First-principles data

According to r2SCAN, Zn2SnO4 (P4122) with Zr on 25% of the Sn sites (3.1×10²¹ cm⁻³) (periodic array of neutral dopants, at the undoped r2SCAN lattice, no spin-orbit coupling) (remark: not checked against measurements) has a mean energy of the Zr d level in the conduction band relative to the VBM of 5.23 eV, a bottom of the Zr d level in the conduction band, measured from the valence band maximum of 4.66 eV, an upper limit of the conduction-band Zr d level above the valence band maximum (VBM) of 5.80 eV, an occupied fraction of the conduction-band zirconium d level of 0.0 % and a degree of localisation on Zr of the Zr d level in the conduction band of 62 %.